* CoCp2 adsorbed on bare MgO(100), coverage 0.71 per nm², intact: rev-vdW-DF2//r2SCAN+rVV10 (remark: not checked against measurements) binding energy to the surface (negative if bound) -0.43 eV
* gaseous GeH2(PMe3), name: dihydrido(trimethylphosphine)germanium: G0W0@ωB97X-D3(BJ)//ωB97X-D3(BJ) electron binding energy of occupied level 7, numbered downward from the highest with degenerate levels taken together 15.3 eV, electron binding energy of occupied level 8, numbered downward from the highest with degenerate levels taken together 15.6 eV, electron binding energy of occupied level 9, numbered downward from the highest with degenerate levels taken together 16.3 eV, electron binding energy of occupied level 10, numbered downward from the highest with degenerate levels taken together 18.7 eV
* amorphous Ga-Zn oxide (Ga:Zn = 5:1), O atom (neighbours Zn at 1.89 Å (which has 3 O), Ga at 1.91 Å (5 O), Ga at 1.94 Å (6 O)), defect-free, quenched sample 6: LAK ΔSCF on r2SCAN geometries (remark: not checked against measurements; a learned potential made the glass) O 1s core-level binding energy shift relative to the O average in the defect-free film -1.11 eV
* one O atom on free-standing graphene with a divacancy whose 4 rim atoms are replaced by O: r2SCAN+rVV10 (remark: r2SCAN+rVV10 missed the one such barrier measured; bonds of the sheet break open; a lower site may be missing; only between two bound sites, not for getting free; changing places with one of the sheet's atoms may be far easier; changing places with one of the sheet's atoms is probably far easier) energy barrier from its landing spot through the sheet to the opposite side 1.67 eV
* a-Ga-Zn-O (cation ratio Ga:Zn = 1:1), O atom (bonded to 3 Ga and 1 Zn; 3.78 Å from the defect) at interstitial H (charge -1; as a hydroxyl; nearest metals Zn at 2.2 Å, Zn at 2.3 Å, Ga at 2.4 Å, Ga at 2.5 Å and Zn at 2.6 Å): HSE06 on r2SCAN geometries (remark: such values missed their lab check; a learned potential made the glass; metals trap two of the electrons; includes a lasting rearrangement of the glass; the sign means little, as η is near 1) oxygen-17 quadrupolar coupling C_Q 2.81 MHz
* monoclinic ZrO2 (P21/c), Ga_Zr, net spin 2 μB at charge +1 and 1 μB at charge 0, in a metastable form at charge +1: HISS + one-dimensional multiphonon theory with HSE06 coupling (remark: the same atoms are lower as another defect; the host also self-traps holes; from an extrapolated curve; near or past the s-wave limit, so it only shows fast capture; such values missed their lab check badly, and real capture can be far faster) direct multiphonon hole capture cross-section at 300 K, charge state 0 3.5e-14 cm²
* unmodified copper (100), ordered monolayer of the thiol C6HF5S (R-SH → RS* + ½ H2, R = pentafluorophenyl), 3.94 molecules per nm², 2 per cell: optB88-vdW on rev-vdW-DF2 geometries (remark: this kind of calculation missed its lab check; without the metal adatoms that real thiolates bind; such changes were mostly too negative; noisy by about 0.05 eV) ΔΦ 0.44 eV
* reaction 5 MoOCl4(g) + 8 SiH3N(CH3)2(g) → Mo5Si3(s) + 5 SiCl4(g) + 3 CH3NCH2(g) + 5 HCN(g) + 5 CO(g) + 26 H2(g): RPBE//rev-vdW-DF2 (remark: this method missed its lab check, putting depositions too far uphill) E_elec(products) − E_elec(reactants) 9.08 eV, Gibbs free energy of reaction at 200 °C and 1 bar partial pressure of each gas -13.43 eV, Gibbs free energy of reaction at 300 °C and 1 bar partial pressure of each gas -17.25 eV, Gibbs free energy of reaction at 400 °C and 1 bar partial pressure of each gas -21.11 eV